DFT results

Within rev-vdW-DF2, SiI₂N(CH₃)₂* → SiIN(CH₃)₂* + I* on the Si-terminated C54-TiSi₂(111) surface is found to have a length of the breaking Si-I bond in the transition state of 3.18 Å, a magnitude of the imaginary frequency at the transition state in the rigid-slab approximation of 74 cm⁻¹, a net QTAIM charge on the adsorbate in the transition state of -0.72 e and a ZPE(TS) − ZPE(reactant state) of -0.02 eV.